* rhombohedral RbAg2RhF6 (R-3), +0.8% equibiaxial strain in (11-20): GGA-PBEsol lowest optical phonon at the zone centre (negative if imaginary) 57.92 cm⁻¹, mean electronic relative permittivity 3.178, long-wavelength refractive index (mean over directions) 1.783
* TiMoPtAl5 (Pmm2): PET-OMat-S (machine-learned potential) lowest optical phonon at the zone centre (negative if imaginary) 88.80 cm⁻¹
* trigonal W2HfSi2C5 (P3m1), in the W2TiSi2C5 lattice: PET-MAD-S 1.6 (machine-learned potential) lowest optical phonon at the zone centre (negative if imaginary) 42.91 cm⁻¹
* tetragonal MgFePt2 (P4/mmm), +1% equibiaxial strain in (001): r²SCAN lowest optical phonon at the zone centre (negative if imaginary) 76.22 cm⁻¹